HSE06 on r²SCAN geometries gives a Ga atom (bonded to 5 O at 1.80 to 2.08 Å) in InGaZnO4 (amorphous, quench rate = 270 K/ps) (defect-free, melt-quenched sample 8) (remark: such values missed their lab check; a learned potential made the glass) a ⁷¹Ga NMR quadrupolar coupling parameter C_Q of 16.7 MHz.